DFT (r2SCAN) predicts that substitutional Au on the Si site with added H near the SiO₂/Si(001) interface (3.6 Å into the Si from interface 1) (remark: one site in one model; shallow levels aren't counted) has a stable charge with the Fermi level at the VBM of Si of 0.00 e and a stable charge with the Fermi level at the CBM of Si of -1 e.

hybrid DFT (HSE06) predicts that a boron-on-gallium substitution paired with an oxygen-on-arsenic substitution (BGa–OAs) in ZB AsGa (charge 0, spin 1/2, about C3v symmetry, nucleus: As with 4 Ga at 2.45 to 2.46 Å, 5.85 Å from the atom with the most spin, mean of 3 alike) (remark: this charge is never the stable one) has a quadrupole coupling eQVzz/h of ⁷⁵As of 3.47 MHz, a field-gradient asymmetry η of 0.89, a net spin on the atom (in its Voronoi cell) of 0.021 electrons, a net s spin on the atom (in its PAW sphere) of 0.003 electrons and a net p spin on the atom (in its PAW sphere) of 0.009 electrons.

optB88-vdW//rev-vdW-DF2 predicts that the reaction OH* → H* + O* on Al/Rh-terminated RhAl(110) precovered with 8.9 O per nm² (1.01 nm² cell) (remark: the same calculation in rev-vdW-DF2 missed its lab check on clean surfaces' barriers; the barrier may be too high, as the path starts above the reactants' lowest state; the surface itself rearranges; the layer rearranges into a higher form than its reference, and a lower one may exist; may include a further rebuilding of the surface) has an energy of the transition state less that on the clean surface, both relative to the gas of 0.16 eV.

rev-vdW-DF2 gives outward diffusion of F at the Rh(100) surface (the most weakly bound atom of an adsorbed layer of 10.4 F atoms/nm² (6 per cell), with the others left on the surface, from its most stable site 2.15 to 4.3 Å deep to that up to 2.15 Å deep) (remark: not checked against measurements; the saddle leads to a state with a displaced host atom; the saddle leads to a state with another adatom moved; not the effective barrier, as the route passes a lower minimum that would trap the atom) an energy of the saddle point relative to the starting site (without zero-point energy) of 0.61 eV.

rev-vdW-DF2 predicts that solid Y(C9H15O2)3(bipy) (C9H15O2 has SMILES CC(C)C(=O)C=C([O-])C(C)C) (molecular crystal, space group P-1, 4 formula units per primitive cell, hypothetical packing copied from the Er analogue) (remark: this method missed its lab check on differences between like compounds; this functional's sublimation energies depend on the pseudopotentials) has a static sublimation energy (no vibrations) of 191.6 kJ/mol, a sublimation enthalpy at 298 K (estimated as the static energy minus 2RT) of 186.6 kJ/mol, an energy to separate the crystal into unrelaxed molecules of 213.9 kJ/mol and an energy change of a free molecule on relaxing from its shape in the crystal of -22.4 kJ/mol.

hybrid DFT (HSE06) predicts that a manganese-on-hafnium substitution (MnHf) in HfZrO₄ (hafnium zirconium oxide) [Pc, #7] (polar orthorhombic phase, Hf and Zr in alternate (001) planes, charge -1, spin 2, about C1 symmetry, nucleus: O with 2 Zr at 1.97 to 2.09 Å and 1 Mn at 2.12 Å, 2.12 Å from the atom with the most spin) has a principal ¹⁷O hyperfine value (smallest in size) of -10.5 MHz, a principal ¹⁷O hyperfine value (middle in size) of -10.9 MHz, a principal ¹⁷O hyperfine value (largest in size) of -18.5 MHz and a core-polarization part of the isotropic ¹⁷O hyperfine coupling of 2.13 MHz.

PBE0-D3(BJ)/SMD//B3LYP-D4 predicts that the reaction of Si(OH)₂F–OSiH₃ (model compound for SiO₂) with H₃PO₄ and the H₃O⁺ ion that cleaves the Si–O linkage in water (3 further explicit waters, etchant at 1 mol/L, its parts already together, associative path) (remark: this method missed its lab check; in ωB97M-V/SMD it lies below a neighboring minimum, so is no barrier from that side) has a Gibbs energy of the second transition state relative to the separated reactants (2 H transfers, 25 °C) of 59.2 kJ/mol and a Gibbs energy of the third transition state relative to the separated reactants (Si-O breaks, 25 °C) of 67.8 kJ/mol.

r2SCAN+rVV10 on r2SCAN geometries gives the recoil ejection of MoS from the surface of pristine Mo(110) after an uptake of 1.2 S atoms nm⁻² (kick along the outward normal to the group MoS as a whole with ligands that it shared with its neighbours, which has 10 Mo-Mo and 3 S-Mo bonds to the surface and whose Mo lies 1.66 Å below the highest atom, 0.84 nm² cell at 0 K) (remark: the same calculation in r2SCAN missed its lab check on differences between elements' cohesive energies) a frozen-atom removal energy (to take neutral MoS far away with every atom frozen) of 11.89 eV.

rev-vdW-DF2//r2SCAN+rVV10 predicts that the reaction O-InMe2* → O-In(CH2)* + CH4 (hydrogen transfer between ligands; following O-H* + InMe3 → O-InMe2* + CH4; the grafted In is bonded to one O and one OH of the surface) on hydroxylated bixbyite In2O3(111), with 3.4 bridging OH per nm² (1.78 nm² cell) (remark: not checked against measurements; a spin crossing wasn't calculated; charge probably enters the slab's conduction band, so it's sensitive to the k-mesh and method) has an activation barrier of 1.79 eV and a reverse barrier (from an intermediate) of 0.82 eV.

r2SCAN ΔSCF on r2SCAN+rVV10 geometries gives a Hf atom (in a molecule with no bond to the surface; bonded to 12 C) of intact adsorbed HfCp2Me2 on hydroxylated α-cristobalite SiO₂(101) (single silanols, 4.9 OH/nm²) (coverage 0.61 per nm²) (remark: its lab check passed, but had no case like this; its calibration, in a metal, may not carry over; less sure for a transition metal in a compound) a core-level Hf 4f7/2 binding energy (from the vacuum level of the adsorbate-free surface, calibrated to one measured line) of 20.74 eV.

harmonic transition-state theory on optB88-vdW//rev-vdW-DF2 gives the reaction Sc(Me-amd)Cp2* → Sc(CH3NC(CH3)NCH2)Cp2* + H* on Al/Sc-terminated Al3Sc(111) precovered with 2.5 CH3CH(CH2)CH3 per nm² (2.03 nm² cell, Me-amd: N,N'-dimethylacetamidinate) (remark: the same calculation in rev-vdW-DF2 missed its lab check on clean surfaces' barriers; any barrier to entering the layer is left out; may be too fast, as any rise to the separated fragments isn't counted) a log10 of the reaction probability per collision from the gas (300 °C, if the layer doesn't block it) of -3.2.

ωB97M-V/SMD//B3LYP-D4 gives the intermediate in the aqueous cleavage of the Si-O bond of Si(OH)3-OGe(OH)3 (a cluster model of SiGe's oxide) by HO2⁻ (keeping its O-O bond) (3 further explicit waters, etchant at 1 mol/L, associative path; at this point: adduct) a Si-O Wiberg bond order (bond to the leaving group) of 0.65, an intrinsic atomic orbital charge on the central Si of 1.86 e and an intrinsic atomic orbital charge on the leaving O of -0.98 e.